Calculated properties

Q: What does DFT-PBEsol give for a (111)-oriented surface of antifluorite Mg2Ge (film 7.4 angstroms in thickness)?
A: The ionization potential is 3.4 eV.

Task: estimate the DFT-r2SCAN result for a neutral W-on-Ti antisite defect (site 1 of 2) in trigonal Ti2TaW2N5 (P3m1, No. 156) (40-site supercell).
Answer: density of states within about 0.4 eV of the Fermi level 0.384 states/eV per atom

Task: estimate the DFT-r2SCAN result for a (100)-oriented surface of tetragonal ScHfSn (P4/nmm, No. 129) (film 12.5 angstroms in thickness).
Answer: mean distance to the nearest neighbour 2.970 Å, distance between the film's outermost nuclei 10.68 Å and shortest distance between two atoms 2.910 Å

Task: estimate the optB88-vdW result for cubic CaZnSn (F-43m, No. 216) (remark: doubtful: it includes the strain energy of another functional's geometry).
Answer: energy of formation -0.5 eV per atom

Q: What does SevenNet-0 (machine-learned potential) give for the (110) surface of ZrTiMoPd (F-43m) (6.8 Å film)?
A: The surface energy is 1.8 J/m².

Task: estimate the DFT-r2SCAN result for trigonal Ta2Mo2Se5Te3 (P3m1, No. 156).
Answer: density of states within about 0.4 eV of the Fermi level 0.277 states/eV per atom, spin polarisation near the Fermi level -3.92 % and largest spin moment on one atom 0.427 μB

Task: estimate the DFT (LDA) result for Au substituting for Fe (site 2 of 2) in FeSi2 (Cmce) (1 in 8) (remark: doubtful).
Answer: net spin moment of the cell 0.001 μB and largest spin moment on one atom 0.000 μB

Task: estimate the DFT-r2SCAN result for the neutral In self-interstitial in cubic Na3AuIn2 (Fd-3m, No. 227) (24-site supercell).
Answer: largest shift of a host atom 0.202 Å

Q: What does TASK give for orthorhombic IrAsTe (Pca21, No. 29)?
A: The theoretical band gap is 1.2 eV.

Task: estimate the DFT-r2SCAN result for a Pb atom occupying an In lattice site (4-fold site) in a sheet of ZnIn2S4 (on 1 of 8 sublattice sites).
Answer: lattice constant a 3.859 Å, height between the outermost atoms 9.742 Å, mean distance from the doped site to its 4 nearest neighbours 2.741 Å and change in area per atom -0.706 %

Task: estimate the DFT-PBEsol result for a neutral Ga-site vacancy in cubic Y3GaN (Pm-3m, No. 221) (40-atom host supercell, chemical potentials taken from the elemental phases).
Answer: defect formation energy 4.3 eV

Q: What does HSE03 give for Sc substituting for Ge (7-fold site) in Pt3Ge2 (Cmcm) (1 in 12)?
A: The density of states within about 0.4 eV of the Fermi level is 0.314 states/eV per atom.

Q: What does HISS give for a (010)-oriented surface of orthorhombic ordered Ge2.5Si1.5C (Imm2, No. 44) (film 5.4 angstroms in thickness)?
A: The density of states within about 0.2 eV of the Fermi level is 0.177 states/eV per atom.

Task: estimate the r2SCAN+rVV10 result for a (100)-oriented surface of tetragonal Cs2NiBr5 (I4mm, No. 107) (film 11.3 angstroms in thickness).
Answer: net moment 0.1 μB per atom

Q: What does DFT-HSE06 give for a neutral In-site vacancy in cubic Mg6In2N (Fm-3m, No. 225) (72-site supercell)?
A: The density of states within about 0.4 eV of the Fermi level is 0.337 states/eV per atom.

Q: What does DFT (LDA) give for Mn4Pd5Ag (P4/mmm) (remark: not the ground state; doubtful: it includes the strain energy of another functional's geometry)?
A: The energy of formation is 0.1 eV per atom.